Simulation summary

r²SCAN gives an O atom (neighbours In at 2.15 Å (which has 6 O), In at 2.22 Å (6 O), Zn at 2.26 Å (3 O), In at 2.45 Å (5 O), In at 2.46 Å (6 O); 2.69 Å from the defect) at an O vacancy holding one H (charge 0; as H on metal; the missing O was bonded to 1 In and 2 Zn; nearest metals Zn at 1.3 Å, Zn at 2.1 Å, In at 2.1 Å, Ga at 3.1 Å and Zn at 3.7 Å) in underdense amorphous InGaZnO4 of density 5.53 g/cm³ (remark: not checked against measurements; a learned potential made the glass; it may ionize in a larger cell; this form is never the stable one in HSE06) a ¹⁷O a_iso of -144 MHz, an oxygen-17 principal hyperfine parameter A of smallest magnitude of -128 MHz, an oxygen-17 principal hyperfine parameter A of intermediate magnitude of -129 MHz and a largest-magnitude principal value of the ¹⁷O hyperfine tensor of -174 MHz.